DFT results

r2SCAN gives a GaCuMn2(111) slab (Fm-3m) (remark: perhaps lowered by a distortion) a surface energy of 1.59 J/m².

r2SCAN predicts that an AlGaNi(210) slab (F-43m) (spin-restricted) has a surface energy of 1.60 J/m².

r2SCAN+D4 gives an As2PoTe2(0001) slab (R-3m) a surface energy of 0.16 J/m².

r2SCAN gives a RhCo2(111) slab (Fd-3m) a surface energy of 2.49 J/m².

r2SCAN predicts that a SnInMn4MoNb(112) slab (P4/mmm) has a surface energy of 1.38 J/m².

PBEsol gives a Mo6V3Mg2N12(11-24) slab (P-31m) a surface energy of 2.07 J/m².

r2SCAN predicts that a Co3O2F4(001) slab (P42/mnm) has a surface energy of 0.85 J/m².

r2SCAN gives a Co4Fe8Ba3K3As12(001) slab (Cmmm) a surface energy of 0.35 J/m².

r2SCAN gives the (100) surface of Nb6BiSb (Pm-3) a surface energy of 2.02 J/m².

r2SCAN+rVV10 gives a HfPb2O4(110) slab (Pbam) a surface energy of 0.48 J/m².

r2SCAN gives a Nb3Zr6C2N7(10-10) slab (P-6m2) a surface energy of 2.24 J/m².

PBEsol predicts that the (11-20) surface of Sc2Mn3Fe (P63/mmc) has a surface energy of 2.40 J/m².